Calculated properties

Within ωB97M-V//r²SCAN+rVV10, a neutral Bi atom on P's site in H-covered GaP(001)-2×2 (1.18 nm² periodic cell with one H atom on every dimer) (remark: r2SCAN+rVV10 missed its lab check) is found to have a segregation energy from the ninth atomic layer to the top atomic layer (a threefold site next to one anion) (negative if favourable) of -1.49 eV, a segregation energy from the ninth atomic layer to the third atomic layer (negative if favourable) of -0.72 eV, a segregation energy from the ninth atomic layer to the fifth atomic layer (negative if favourable) of -0.06 eV and a segregation energy from the ninth atomic layer to the seventh atomic layer (negative if favourable) of -0.15 eV.